Computed values

## Pd5CoFe4Ni4 [#6]
PBEsol results
density of states within about 0.4 eV of the Fermi level: 1.185 states/eV per atom
spin polarisation near the Fermi level: -53.94 %
largest spin moment on one atom: 2.804 μB
energy of mixing from Ni2Fe2Co3 and Ni2Fe2Pd3 in the R3m structure: 19.91 meV/atom

## 4Hb-tantalum diselenide, chlorine atom occupying a selenium lattice site (Cl_Se) (site 1 of 2), substituted fraction x = 1/24
r2SCAN+D3(BJ) results
density of states within about 0.4 eV of the Fermi level: 0.554 states/eV per atom

## Pt9Hf2Sb [#123]
LDA results
density of states within about 0.4 eV of the Fermi level: 0.414 states/eV per atom

## WNb2Se4S2 [#8]
HSE06+D3(BJ) results
density of states within about 0.4 eV of the Fermi level: 0.214 states/eV per atom

## Sn2Pd [#225], neutral tin vacancy (V_Sn), supercell of 24 atoms
r2SCAN results
density of states within about 0.4 eV of the Fermi level: 0.395 states/eV per atom

## tetragonal IrV, iron atom occupying an iridium lattice site (Fe_Ir), substituted fraction x = 1/16
r2SCAN+rVV10 results
density of states within about 0.4 eV of the Fermi level: 1.023 states/eV per atom

## CuPt4La2Si3 [#21], ruthenium atom occupying a platinum lattice site (Ru_Pt) (site 1 of 3), substituted fraction x = 1/12
PBEsol results
density of states within about 0.4 eV of the Fermi level: 0.517 states/eV per atom

## Ni6ScP4 [#187], neutral phosphorus vacancy (V_P) (9-fold site), supercell of 33 atoms
optB88-vdW results
density of states within about 0.4 eV of the Fermi level: 0.560 states/eV per atom

## TiRh3 [Pm-3m], Au substituting for Rh, 1 in 24
rev-vdW-DF2 results
density of states within about 0.4 eV of the Fermi level: 0.842 states/eV per atom

## V2WNb3C6 [#6], neutral niobium vacancy (Vac_Nb) (site 3 of 3), supercell of 24 atoms
r2SCAN results
density of states within about 0.4 eV of the Fermi level: 0.365 states/eV per atom

## Sc4PAsBi2 [#10], neutral scandium vacancy (V_Sc) (next to 1 As, 3 Bi and 2 P), supercell of 32 atoms
revTPSS results
density of states within about 0.4 eV of the Fermi level: 0.362 states/eV per atom

## Cr5B2P [#69], molybdenum atom occupying a chromium lattice site (Mo_Cr) (9-fold site), substituted fraction x = 1/20
MS-PBEl results
density of states within about 0.4 eV of the Fermi level: 0.895 states/eV per atom

## Al7Mn8As [#65], intermediate pair configuration
r2SCAN results
density of states within about 0.4 eV of the Fermi level: 0.578 states/eV per atom
spin polarisation near the Fermi level: -44.30 %
net spin moment of the cell: 51.27 μB
largest spin moment on one atom: 3.349 μB

## Ti3Ta5C8 [#21], neutral titanium vacancy (V_Ti) (site 2 of 2), supercell of 32 atoms
r2SCAN+SOC results
density of states within about 0.4 eV of the Fermi level: 0.238 states/eV per atom

## π-Al9FeMg3Si5
PBEsol results
density of states within about 0.4 eV of the Fermi level: 0.251 states/eV per atom

## Al2Pd9Ti [#123]
MGGAC results
density of states within about 0.4 eV of the Fermi level: 0.581 states/eV per atom

## YNi4Ge [Cmmm]
SG4 results
density of states within about 0.4 eV of the Fermi level: 0.678 states/eV per atom

## ordered V3W0.5Mo0.5 [#38], neutral vanadium vacancy (Vac_V) (site 2 of 4), supercell of 32 atoms
r2SCAN results
density of states within about 0.4 eV of the Fermi level: 1.247 states/eV per atom

## NbTi3C2N2 [#6], neutral titanium vacancy (V_Ti) (site 2 of 4), supercell of 32 atoms
OFR2 results
density of states within about 0.4 eV of the Fermi level: 0.301 states/eV per atom

## Sn7Ge2Si5 [#44], bismuth atom occupying a tin lattice site (Bi_Sn) (site 6 of 7), substituted fraction x = 1/14
HISS results
density of states within about 0.4 eV of the Fermi level: 0.172 states/eV per atom

## RuFeTa6 [#12]
HSE06 results
density of states within about 0.4 eV of the Fermi level: 0.499 states/eV per atom

## Co4Al13 [Pnnm], Ga substituting for Al (site 8 of 15), 1 in 78
LDA results
density of states within about 0.4 eV of the Fermi level: 0.317 states/eV per atom

## AgPd14Mn [#123], neutral interstitial oxygen atom (O_i), supercell of 32 atoms
PBEsol results
density of states within about 0.4 eV of the Fermi level: 1.229 states/eV per atom
spin polarisation near the Fermi level: 4.68 %
net spin moment of the cell: 10.27 μB
largest spin moment on one atom: 3.858 μB

## MnNi6Sb [P-6m2], Pt substituting for Ni (site 2 of 2), 1 in 18
HSE06 results
remark: not the ground state
density of states within about 0.4 eV of the Fermi level: 0.311 states/eV per atom
spin polarisation near the Fermi level: -22.41 %
net spin moment of the cell: 22.48 μB
largest spin moment on one atom: 4.089 μB